DFT results

Compound, Symmetry, Theory, Remark, Result
Ba₂SrTiSn₂O₉, P3̄m1, DFT-PBEsol, -, elastic constant C44 100.8 GPa; highest zone-centre vibration of the computed cell 769.0 cm⁻¹; Poisson's ratio (Hill average) 0.245; longitudinal speed of sound in a polycrystal 6.694 km/s; transverse speed of sound in a polycrystal 3.891 km/s; elastic Debye temperature 542.9 K
In₄Al₃PAs₆, R3m, MACE-MPA-0 (machine-learned potential), -, elastic constant C44 21.50 GPa; Poisson's ratio (Hill average) 0.321; Vickers hardness (empirical estimate) 3.836 GPa; longitudinal speed of sound in a polycrystal 4.572 km/s; transverse speed of sound in a polycrystal 2.349 km/s; elastic Debye temperature 263.4 K
Cd6S2Se3Te, P3m1, Stillinger-Weber (force field), -, elastic constant C44 28.89 GPa; Poisson's ratio (Hill average) 0.258; longitudinal speed of sound in a polycrystal 4.126 km/s; transverse speed of sound in a polycrystal 2.356 km/s; elastic Debye temperature 257.8 K
Sc₂HfMn, P4/mmm, MACE-MPA-0 (machine-learned potential), -, elastic constant C44 41.73 GPa; Poisson's ratio (Hill average) 0.257; longitudinal speed of sound in a polycrystal 3.626 km/s; transverse speed of sound in a polycrystal 2.074 km/s; elastic Debye temperature 251.6 K
CaPb₄S₅, I4/m, PET-OMat-S (machine-learned potential), -, elastic constant C44 17.69 GPa; Poisson's ratio (Hill average) 0.274; longitudinal speed of sound in a polycrystal 3.746 km/s; transverse speed of sound in a polycrystal 2.089 km/s; elastic Debye temperature 232.5 K
TaAuCo, P6₃/mmc, MACE-MPA-0 (machine-learned potential), -, elastic constant C44 59.83 GPa; Poisson's ratio (Hill average) 0.373; longitudinal speed of sound in a polycrystal 4.433 km/s; transverse speed of sound in a polycrystal 1.995 km/s; elastic Debye temperature 270.7 K
MgY₂Ag, Fm3̄m, DFT-r2SCAN, -, elastic constant C44 32.74 GPa; Poisson's ratio (Hill average) 0.318; longitudinal speed of sound in a polycrystal 4.122 km/s; transverse speed of sound in a polycrystal 2.129 km/s; elastic Debye temperature 240.8 K
Pb₃SnO₆, R3̄, MACE-MPA-0 (machine-learned potential), -, elastic constant C44 45.34 GPa; Poisson's ratio (Hill average) 0.277; longitudinal speed of sound in a polycrystal 4.148 km/s; transverse speed of sound in a polycrystal 2.304 km/s; elastic Debye temperature 309.2 K
BaNi, P63/mmc, MACE-MPA-0 (machine-learned potential), -, elastic constant C44 9.24 GPa; Poisson's ratio (Hill average) 0.321; longitudinal speed of sound in a polycrystal 3.002 km/s; transverse speed of sound in a polycrystal 1.541 km/s; elastic Debye temperature 168.0 K
K2BiF6, P-3m1, SevenNet-0 (machine-learned potential), -, elastic constant C44 7.10 GPa; highest zone-centre vibration of the computed cell 449.4 cm⁻¹; Poisson's ratio (Hill average) 0.299; longitudinal speed of sound in a polycrystal 2.800 km/s; transverse speed of sound in a polycrystal 1.500 km/s; elastic Debye temperature 191.1 K
Ti₄SnC₂Se, P6̄m2, MACE-MPA-0 (machine-learned potential), -, elastic constant C44 108.4 GPa; Poisson's ratio (Hill average) 0.232; longitudinal speed of sound in a polycrystal 7.115 km/s; transverse speed of sound in a polycrystal 4.203 km/s; elastic Debye temperature 572.4 K
Sc₂CuO₄, P4/ncc, SevenNet-0 (machine-learned potential), not the ground state, elastic constant C44 60.92 GPa; Poisson's ratio (Hill average) 0.293; longitudinal speed of sound in a polycrystal 7.027 km/s; transverse speed of sound in a polycrystal 3.802 km/s; elastic Debye temperature 562.7 K
Sc3AgAl2, P4/mmm, DFT-PBEsol, -, elastic constant C44 76.18 GPa; Poisson's ratio (Hill average) 0.307; longitudinal speed of sound in a polycrystal 5.556 km/s; transverse speed of sound in a polycrystal 2.930 km/s; elastic Debye temperature 365.1 K
Cs₂SnClBr₅, I4mm, PET-OMAD-S+D3(BJ) (machine-learned potential), -, elastic constant C44 12.85 GPa; Poisson's ratio (Hill average) 0.253; longitudinal speed of sound in a polycrystal 2.515 km/s; transverse speed of sound in a polycrystal 1.446 km/s; elastic Debye temperature 151.3 K
VTiSn₂C₄, P3m1, PET-OMat-S (machine-learned potential), -, elastic constant C44 21.04 GPa; Poisson's ratio (Hill average) 0.357; longitudinal speed of sound in a polycrystal 5.971 km/s; transverse speed of sound in a polycrystal 2.816 km/s; elastic Debye temperature 387.1 K
Mn₂InGe, P4/mmm, PET-OMat-S (machine-learned potential), -, elastic constant C44 32.34 GPa; Poisson's ratio (Hill average) 0.392; longitudinal speed of sound in a polycrystal 3.566 km/s; transverse speed of sound in a polycrystal 1.505 km/s; elastic Debye temperature 204.4 K
Ba₃TiS₄O, R3m, MACE-MPA-0 (machine-learned potential), -, elastic constant C44 10.09 GPa; Poisson's ratio (Hill average) 0.382; longitudinal speed of sound in a polycrystal 4.035 km/s; transverse speed of sound in a polycrystal 1.761 km/s; elastic Debye temperature 190.3 K
Mg₄CuGa, I422, PET-OMat-S (machine-learned potential), -, elastic constant C44 27.35 GPa; Poisson's ratio (Hill average) 0.338; longitudinal speed of sound in a polycrystal 4.871 km/s; transverse speed of sound in a polycrystal 2.410 km/s; elastic Debye temperature 300.6 K
LaHfSbO6, P312, PET-MAD-S 1.6 (machine-learned potential), -, elastic constant C44 56.34 GPa; Poisson's ratio (Hill average) 0.317; longitudinal speed of sound in a polycrystal 5.503 km/s; transverse speed of sound in a polycrystal 2.847 km/s; elastic Debye temperature 390.1 K
BeCd₂Hg₂Se₅, I4̄m2, PET-OMat-S (machine-learned potential), -, elastic constant C44 24.38 GPa; Poisson's ratio (Hill average) 0.333; longitudinal speed of sound in a polycrystal 3.375 km/s; transverse speed of sound in a polycrystal 1.687 km/s; elastic Debye temperature 186.9 K
CdAlSbTe, R3m, PET-OMAD-S (machine-learned potential), -, elastic constant C44 19.01 GPa; Poisson's ratio (Hill average) 0.291; longitudinal speed of sound in a polycrystal 3.757 km/s; transverse speed of sound in a polycrystal 2.039 km/s; elastic Debye temperature 214.7 K
Y₂In₂GaN₅, R3̄m, PET-OMAD-S (machine-learned potential), -, elastic constant C44 62.05 GPa; Poisson's ratio (Hill average) 0.351; longitudinal speed of sound in a polycrystal 5.773 km/s; transverse speed of sound in a polycrystal 2.763 km/s; elastic Debye temperature 397.8 K
AgRhS2, P-3m1, PET-OMAD-S (machine-learned potential), -, elastic constant C44 2.71 GPa; Poisson's ratio (Hill average) 0.444
In₃Al₂N₂Sb₃, R3m, MACE-MPA-0 (machine-learned potential), -, elastic constant C44 17.95 GPa; Poisson's ratio (Hill average) 0.371; longitudinal speed of sound in a polycrystal 3.829 km/s; transverse speed of sound in a polycrystal 1.736 km/s; elastic Debye temperature 199.7 K